Calculated properties

| Crystal | Symmetry | Case | Method | Remark | Result |
|---|---|---|---|---|---|
| indium monobismuthide | P4/nmm, No. 129 | point defect S_{Bi}, 1 out of 16 | PBEsol | - | density of states within about 0.4 eV of the Fermi energy 0.354 states/eV per atom |
| MgRh2In | P4/mmm, No. 123 | - | r2SCAN+D3(BJ)-ATM | - | density of states within about 0.4 eV of the Fermi energy 0.329 states/eV per atom |
| V5S4 | I4/m, No. 87 | point defect Pd_{V} (7-fold site), 1 out of 15 | PBEsol | doubtful: the average over energy may be far from the value at the Fermi level itself, and can even change the other way | density of states within about 0.4 eV of the Fermi energy 0.591 states/eV per atom |
| ScCu5 | P6/mmm, No. 191 | point defect Ag_{Cu} (6-fold site), 1 out of 30 | HSE06 | - | density of states within about 0.4 eV of the Fermi energy 0.407 states/eV per atom |
| V3Mo2Ru | Cmmm, No. 65 | - | SG4 | - | density of states within about 0.4 eV of the Fermi energy 0.631 states/eV per atom |
| titanium trialuminide | I4/mmm, No. 139 | point defect Ta_{Al} (site 5 of 5), Ta doping level: 8.33% | HSE06 | - | density of states within about 0.4 eV of the Fermi energy 0.302 states/eV per atom |
| YbPdBi | F-43m | neutral Yb-on-Bi antisite, 24-atom cell | r2SCAN | doubtful | density of states within about 0.4 eV of the Fermi energy 6.095 states/eV per atom |
| Zr5Te4 | I4/m, No. 87 | point defect B_{Te}, 1 out of 12 | HISS | - | density of states within about 0.4 eV of the Fermi energy 0.529 states/eV per atom |
| Mg2ScZn | F-43m, No. 216 | point defect V_{Zn}⁰, 32 atoms per supercell | HSE12s | - | density of states within about 0.4 eV of the Fermi energy 0.398 states/eV per atom |
| Ga12Al6O2N13As3 | P3, No. 143 | two solute atoms far from each other | r2SCAN | - | density of states within about 0.4 eV of the Fermi energy 0.085 states/eV per atom |
| TiCoSi | P-62m, No. 189 | vanadium dopant on a Ti site, 1 out of 9 | r2SCAN | - | density of states within about 0.4 eV of the Fermi energy 0.594 states/eV per atom; spin polarisation near the Fermi level 6.02 %; net μ_spin per cell 4.234 Bohr magnetons; highest spin magnetic moment among all atomic sites 1.253 Bohr magnetons |
| La6NbO12 | R-3, No. 148 | - | HSE06 | - | density of states within about 0.4 eV of the Fermi energy 0.712 states/eV per atom |
| Ti2VTa2C5 | Cm, No. 8 | - | optB88-vdW | - | density of states within about 0.4 eV of the Fermi energy 0.348 states/eV per atom |
| NiPS | Pca21, No. 29 | - | HSE06 | - | density of states within about 0.4 eV of the Fermi energy 0.457 states/eV per atom |
| Ta6TiC7 | R-3m, No. 166 | point defect Mo_{Ta} (site 3 of 3), Mo doping level: 5.56% | HSE06 | - | density of states within about 0.4 eV of the Fermi energy 0.253 states/eV per atom |
| ScMnFe2C | P4/mmm | P substituting for C, 1 in 8 | PBEsol | - | density of states within about 0.4 eV of the Fermi energy 0.956 states/eV per atom; net μ_spin per cell 0.000 Bohr magnetons; highest spin magnetic moment among all atomic sites 1.548 Bohr magnetons |
| Sc10Ge3Te3 | P-62m, No. 189 | - | PBEsol | - | density of states within about 0.4 eV of the Fermi energy 0.793 states/eV per atom |
| SrTiPt2Al | I-4m2 | neutral Al-on-Ti antisite, 25-atom cell | r2SCAN+D3(BJ) | - | density of states within about 0.4 eV of the Fermi energy 0.716 states/eV per atom |
| Y6As5S | C2/m, No. 12 | point defect La_{Y} (site 2 of 2), 1 out of 18 | HSE06 | - | density of states within about 0.4 eV of the Fermi energy 0.144 states/eV per atom |
| PtPdIn | C2/m, No. 12 | point defect V_{Pt}⁰ (next to 4 In, 6 Pd and 2 Pt), 36 atoms per supercell | vdW-DF | - | density of states within about 0.4 eV of the Fermi energy 0.341 states/eV per atom |
| ZrCu9Zn2 | C2/m, No. 12 | - | HSE06 | - | density of states within about 0.4 eV of the Fermi energy 0.387 states/eV per atom |
| Ti6V2CN3 | Cm, No. 8 | point defect Zr_{Ti} (site 1 of 6), 1 out of 18 | PBEsol | - | density of states within about 0.4 eV of the Fermi energy 0.620 states/eV per atom |
| RbO8 | P4/mmm, No. 123 | - | HSE06+D3(BJ) | - | density of states within about 0.4 eV of the Fermi energy 0.296 states/eV per atom |
| Ba3Sc2NbO9 | P-3m1, No. 164 | point defect V_{Ba}⁰ (site 1 of 2), 30 atoms per supercell | OFR2 | - | density of states within about 0.4 eV of the Fermi energy 0.706 states/eV per atom |